Computed values

| Crystal | Space group | System | Functional | Remark | Defect formation energy [eV] |
|---|---|---|---|---|---|
| Au1 Co2 Zr2 | P4/mbm | neutral vacancy on the cobalt sublattice (V_Co), supercell size: 30 atoms, reference: pure elements | HSE06 | doubtful: it includes the strain energy of another functional's geometry | -0.3 |
| Al2 As1 In4 N5 | Cm | neutral vacancy on the nitrogen sublattice (V_N) (next to 4 In), supercell size: 36 atoms, reference: pure elements | r²SCAN+rVV10 | - | 1.9 |
| Ga3 S4 | I4₁/amd | neutral vacancy on the gallium sublattice (V_Ga) (4-fold site), S-rich limit, 28-atom supercell | PBEsol | - | -1.9 |
| Sr2CaAu4Ga3 | P-4m2 | neutral Ca interstitial, 30-atom cell, from the pure elements | r2SCAN | - | 0.6 |